First-principles data

We ran MVS on Ba1 Ca1 In1 O6 Ru1 in #216 (at the lattice parameters of BaCaRuAlO$_6$) and found that its net magnetic moment μ is 0.30 Bohr magnetons per atom.
We ran GAM on Cr1 Ge1 Mn2 S6 in #146 and found that its net magnetic moment μ is 1.07 Bohr magnetons per atom.
When Mg1 Ni9 Y2 in #160 (+0.75% biaxial strain parallel to (10-10)) is calculated with r²SCAN, the net magnetic moment μ is 0.23 Bohr magnetons per atom.
When Co1 Pd2 Pt1 in #119 is calculated with PBEsol, the net magnetic moment μ is 0.72 Bohr magnetons per atom.